Simulation summary

defect chalcopyrite Al2HgS4 by r²SCAN → elastic constant C16 1.5 GPa
BiCl14Cs (space group P1) by r2SCAN+rVV10 → Cl–Cl nearest-neighbor distance 2.02 Å, shortest Bi–Cl bond length 2.47 Å, shortest Cs–Cl bond length 3.47 Å